{"formula": "TaNbW₂", "sg": "Fm-3m", "xc": "DFT (r2SCAN)", "λ": 0.450, "electronic MFP λe (T = 300 K) [nm]": 11.92}
{"formula": "NbRu2Al", "sg": "Fm-3m", "case": "+1.6% uniaxial strain along [001], other dimensions held", "xc": "DFT (PBEsol)", "lowest optical phonon frequency at Γ (imaginary shown as negative) [cm^-1]": 192.3}